Simulation summary

With PBEsol on HSE06 geometries, we obtain for a pair made of a S-for-N substitution and a Li-for-Al substitution in AlN (charge +1, spin 1, about Cs symmetry, nucleus: Al with 4 N at 1.88 to 1.90 Å, 4.62 Å from the atom with the most spin, mean of 2 alike) (remark: the isotropic part lacks core polarization) an isotropic ²⁷Al hyperfine coupling a of 1.51 MHz and an axial ²⁷Al hyperfine coupling b (A∥ = a + 2b) of 0.48 MHz.
Calculations on Tc on Al's site in alpha-Al2O3 [R-3c] (charge -1, spin 1/2, about C3 symmetry, nucleus: Al with 6 O at 1.85 to 2.00 Å, 3.54 Å from the atom with the most spin, mean of 3 alike) with PBEsol on HSE06 geometries (remark: the isotropic part lacks core polarization) yield an isotropic ²⁷Al hyperfine coupling a of 4.43 MHz and an axial ²⁷Al hyperfine coupling b (A∥ = a + 2b) of 0.69 MHz.
With PBEsol on HSE06 geometries, we obtain for a pair made of a N-for-O substitution and an Al-for-Y substitution in cubic Y2O3 [Ia-3, No. 206] (charge +2, spin 1/2, on the Y site with 6 O at a mean 2.28 Å, about C1 symmetry, nucleus: Al with 3 O at 1.78 to 1.81 Å and 1 N at 1.92 Å, part of the defect, 1.92 Å from the atom with the most spin) (remark: the isotropic part lacks core polarization) an isotropic ²⁷Al hyperfine coupling a of -24.3 MHz and an axial ²⁷Al hyperfine coupling b (A∥ = a + 2b) of -0.64 MHz.